First-principles data

strontium bismuth hafnium oxide SrBi2HfO6 (R3) by DD-RSH-CAM -> calculated bandgap energy 4.90 eV
ordered Hf0.5Ti0.5SnS4 (C2/m) by LAK -> calculated bandgap energy 0.81 eV